Simulation summary

boron nitride (BN), knocked-on boron atom, hexagonal BN structure, atom with 3 N neighbours, 192 atoms at 0 K, lattice from r2SCAN+rVV10, recoil direction [0.82 0.18 -1 0.92] (69° from a bond), passing 0.7 Å from the B atom 4.3 Å along the path; r²SCAN molecular dynamics; greatest kinetic energy of any other atom (after a recoil of 11.9 eV) 1.4 eV; greatest kinetic energy of any other atom (after a recoil of 14.3 eV) 1.7 eV; greatest kinetic energy of any other atom (after a recoil of 17.2 eV) 1.8 eV; greatest kinetic energy of any other atom (after a recoil of 18.8 eV) 2.3 eV; greatest kinetic energy of any other atom (after a recoil of 20.6 eV) 1.6 eV; greatest kinetic energy of any other atom (after a recoil of 22.6 eV) 3.5 eV
aluminum fluoride (AlF3), knocked-on fluorine atom, 176-atom α-AlF3 supercell at 0 K, 2-fold Al-coordinated recoil atom, kicked ≈3° from a bond, in towards the neighbour, 3° to the nearest bond, 124° off the c axis, b = 0.1 Å for the Al atom 1.8 Å ahead; r²SCAN molecular dynamics (remark: the pseudopotentials are a few % off in the closest collision); greatest kinetic energy of any other atom (after a recoil of 51.4 eV) 37.7 eV; greatest kinetic energy of any other atom (after a recoil of 56.3 eV) 41.5 eV